DFT results

crystal	space group	method	energy of formation [eV/atom]
Bi3Ni2MnO3(PO4)3	P-1, #2	r2SCAN+U	-2.03
Au2TlSb	Pmc21, #26	r2SCAN	-0.07